trigonal Pd2HfS6 (P-3m1) by r²SCAN+rVV10 -> shear modulus 28 GPa, modulus of elasticity in tension 70 GPa
orthorhombic Ga2SeS2 (Imm2) by r²SCANh -> heat of formation -0.80 eV atom⁻¹